Computed values

Mg3LaAl8 (P3), neutral Al-site vacancy (site 1 of 4), 36 atoms/cell; DFT-r2SCAN; mean outward NN displacement Δr around the defect: -0.133 angstrom; maximum displacement of a host atom from its unrelaxed position: 0.149 angstrom
HfMn6Ge6 (P6/mmm), neutral Mn-on-Ge antisite (site 1 of 3), 39-atom cell; DFT-r2SCAN; mean outward NN displacement Δr around the defect: 0.045 angstrom; maximum displacement of a host atom from its unrelaxed position: 0.153 angstrom
HgZn2S3 (R3), neutral S-site vacancy (site 1 of 4), 24 atoms/cell; DFT-r2SCAN; mean outward NN displacement Δr around the defect: -0.209 angstrom; maximum displacement of a host atom from its unrelaxed position: 0.798 angstrom
La2Nb2O5S2 (I4/mmm), neutral S-site vacancy, 33 atoms/cell; DFT-r2SCAN; mean outward NN displacement Δr around the defect: -0.012 angstrom; maximum displacement of a host atom from its unrelaxed position: 0.214 angstrom
Cd3Hg2Zn3S8 (P3m1), neutral S-site vacancy (site 3 of 8), 48 atoms/cell; DFT-PBEsol; mean outward NN displacement Δr around the defect: -0.583 angstrom; maximum displacement of a host atom from its unrelaxed position: 0.612 angstrom
Sc4Au3In (R-3m), neutral Au-site vacancy (14-fold site), 32 atoms/cell; DFT-r2SCAN; mean outward NN displacement Δr around the defect: -0.043 angstrom; maximum displacement of a host atom from its unrelaxed position: 0.216 angstrom
zinc tin trioxide (ZnSnO3) (Pnc2), neutral O-site vacancy (site 2 of 4), 40 atoms/cell; DFT-r2SCAN; mean outward NN displacement Δr around the defect: 0.005 angstrom; maximum displacement of a host atom from its unrelaxed position: 0.219 angstrom
ZrTiGe2O8 (P2), neutral O-site vacancy (next to 2 Ge and 1 Zr), 24 atoms/cell; DFT-r2SCAN; mean outward NN displacement Δr around the defect: -0.072 angstrom; maximum displacement of a host atom from its unrelaxed position: 0.612 angstrom
cubic Laves phase TmAl2, neutral Tm-site vacancy, 24 atoms/cell; DFT-PBEsol; mean outward NN displacement Δr around the defect: -0.011 angstrom; maximum displacement of a host atom from its unrelaxed position: 0.174 angstrom
Sr2N2Cl (C2/c), neutral Cl-on-N antisite, 30 atoms/cell; DFT-r2SCAN; mean outward NN displacement Δr around the defect: 0.034 angstrom; maximum displacement of a host atom from its unrelaxed position: 0.467 angstrom
Pb4SnSe4Te (Cm), neutral Sn-on-Se antisite (site 2 of 4), 30 atoms/cell; DFT-r2SCAN; mean outward NN displacement Δr around the defect: 0.000 angstrom; maximum displacement of a host atom from its unrelaxed position: 0.091 angstrom
CuFeCo4Se8 (I-4m2), neutral Se-site vacancy (next to 3 Co and 1 Fe), 28 atoms/cell; DFT-r2SCAN (remark: not the ground state); mean outward NN displacement Δr around the defect: 0.124 angstrom; maximum displacement of a host atom from its unrelaxed position: 0.195 angstrom
CoSn8 (P31m), neutral Sn-site vacancy (next to 1 Co and 8 Sn), 27 atoms/cell; DFT-PBEsol; mean outward NN displacement Δr around the defect: 0.011 angstrom; maximum displacement of a host atom from its unrelaxed position: 0.323 angstrom
NbOBrI2 (C2), neutral O vacancy, 30-atom cell; r2SCAN+D3(BJ); mean outward NN displacement Δr around the defect: 0.209 angstrom; maximum displacement of a host atom from its unrelaxed position: 0.392 angstrom
Ba2ZrTiN4 (P4mm), neutral N-site vacancy (next to 1 Ti), 32 atoms/cell; DFT-PBEsol; mean outward NN displacement Δr around the defect: 0.218 angstrom; maximum displacement of a host atom from its unrelaxed position: 0.218 angstrom
Ge2SbSe3 (P-1), neutral Se vacancy (next to 3 Ge), 36-atom cell; r2SCAN+rVV10; mean outward NN displacement Δr around the defect: -0.204 angstrom; maximum displacement of a host atom from its unrelaxed position: 0.806 angstrom
BaIr2O6 (P-31m), neutral O-site vacancy, 27 atoms/cell; DFT-r2SCAN; mean outward NN displacement Δr around the defect: -0.039 angstrom; maximum displacement of a host atom from its unrelaxed position: 0.233 angstrom
Fr2TlTaO4 (Imm2), neutral Tl-on-Ta antisite, 32 atoms/cell; DFT-r2SCAN; mean outward NN displacement Δr around the defect: 0.307 angstrom; maximum displacement of a host atom from its unrelaxed position: 0.427 angstrom
CrSi4P4 (P1), neutral Si-site vacancy (site 4 of 4), 36 atoms/cell; DFT-PBEsol; mean outward NN displacement Δr around the defect: -0.135 angstrom; maximum displacement of a host atom from its unrelaxed position: 0.494 angstrom
Ni3CuS8 (R-3), neutral S vacancy (next to 1 Cu, 2 Ni and 1 S), 24-atom cell; DFT-PBEsol; mean outward NN displacement Δr around the defect: 0.060 angstrom; maximum displacement of a host atom from its unrelaxed position: 0.136 angstrom
B5N3P2 (R3m), neutral P-on-N antisite (site 1 of 3), 40 atoms/cell; DFT-r2SCAN; mean outward NN displacement Δr around the defect: 0.196 angstrom; maximum displacement of a host atom from its unrelaxed position: 0.287 angstrom
Cd4S3Se (P-4m2), neutral Cd-site vacancy (next to 2 S and 2 Se), 32 atoms/cell; DFT-r2SCAN; mean outward NN displacement Δr around the defect: -0.084 angstrom; maximum displacement of a host atom from its unrelaxed position: 0.204 angstrom
AcCoOsO6 (P312), neutral O-site vacancy, 27 atoms/cell; DFT-r2SCAN (remark: doubtful); mean outward NN displacement Δr around the defect: -0.016 angstrom; maximum displacement of a host atom from its unrelaxed position: 0.437 angstrom
In4GaAl3N8 (Cm), neutral In-site vacancy (site 4 of 4), 32 atoms/cell; DFT-r2SCAN; mean outward NN displacement Δr around the defect: 0.093 angstrom; maximum displacement of a host atom from its unrelaxed position: 0.217 angstrom